r2SCAN meta-GGA run on ScNbO4 (scandium niobate) (P2_12_12) finished: volume = 12 Å³/atom